Computed values

Compound, Symmetry, Case, Functional, Remark, ω_max(Γ) [cm^-1]
CsBa2AsBr2, "P-6m2, #187", +1.5% biaxial strain in the (0001) plane, r²SCAN, without LO-TO splitting, 154